DFT results

Cr2SeSCl2 (Pmm2)
functional: r²SCAN+rVV10
formation energy: -1.2 eV per atom